First-principles data

With r2SCAN+rVV10//rev-vdW-DF2, we obtain for solid Zn(C14H24N)(C5Me5) (C14H24N has SMILES Cc1c(C)c(C)[c-](CCCN(C)C)c1C) (molecular solid, P21/c, 4 f.u. per primitive cell) (remark: the same calculation in rev-vdW-DF2 missed its lab check on differences between like compounds) an E_sub (no ZPE or thermal corrections) of 148.4 kJ/mol and a sublimation enthalpy at 298 K, estimated as the static lattice energy magnitude minus 2RT of 143.4 kJ/mol.
Calculations on solid Hf(C8H14NO2)2(OtBu)2 (C8H14NO2 has SMILES CC1(C)COC(C(C)(C)[O-])=N1) (molecular crystal, space group P21/c, 4 formula units per primitive cell) with r2SCAN+rVV10//rev-vdW-DF2 (remark: the same calculation in rev-vdW-DF2 missed its lab check on differences between like compounds) yield an E_sub (no ZPE or thermal corrections) of 143.6 kJ/mol and a sublimation enthalpy at 298 K, estimated as the static lattice energy magnitude minus 2RT of 138.6 kJ/mol.